Simulation summary

## GaAlPAs (R3m), neutral P_i center, 28-atom cell, from the pure elements
DFT (LDA) results
remark: doubtful: it includes the strain energy of another functional's geometry
formation energy: 2.7 eV

## HfCoNiSi2 (C2/m)
DFT-PBEsol results
formation energy: -0.8 eV per atom

## ZnAsS (Pnma)
SevenNet-0 (machine-learned potential) results
formation energy: -0.4 eV per atom

## SnPbI4 (P2/m)
HSE06+D3(BJ) results
computed band gap E_g: 2.5 eV